Calculated properties

| Crystal | Case | Method | Remark | Result |
|---|---|---|---|---|
| Si$_{0.5}$Ge$_{0.5}$(100)-(2×1) slab whose dimer atoms each carry one Cl | Mo atom (in Cl2MoO2; bonded to 2 O and 2 Cl, and to Cl of the surface) of reacted MoO2Cl2 (turned into Cl3MoO2 (with Cl from the slab, on Si)), coverage 0.82 per nm² | r²SCAN ΔSCF on r²SCAN+rVV10 geometries | not checked against measurements; one random arrangement of the alloy; other products may be lower; less sure, as electrons probably drifted into a level that the hole pulls down; less sure for a transition metal in a compound | binding-energy shift ΔE$_{B}$ of the Mo 3d5/2 level from that of Mo bound to 2 O and 2 Cl in gaseous MoO$_{2}$Cl$_{2}$ -2.60 eV; ΔBE_final(Mo 3d5/2) (screening term, vs Mo bonded to 2 O and 2 Cl in gas-phase MoO$_{2}$Cl$_{2}$) -3.54 eV |
| GaN(10-10), with one F on each top Ga and one H on each top N | Mo atom (in Cl2MoO2; bonded to 2 O and 2 Cl, and to 2 F of the surface) of reacted MoO2Cl2 (turned into Cl2FMoO2 (with F from the slab, on F and Ga)), coverage 1.01 per nm² | HSE06 ΔSCF on r²SCAN+rVV10 geometries | not checked against measurements; other products may be lower; less sure, as electrons probably drifted into a level that the hole pulls down; less sure for a transition metal in a compound | binding-energy shift ΔE$_{B}$ of the Mo 3d5/2 level from that of Mo bound to 2 O and 2 Cl in gaseous MoO$_{2}$Cl$_{2}$ -0.39 eV |